First-principles data

cadmium zinc sulfide (Cd2ZnS3) [#44] | r2SCAN | V/N: 23 Å3/atom
palladium germanide (Pd13Ge2) [#12] | r2SCAN | V/N: 15 Å3/atom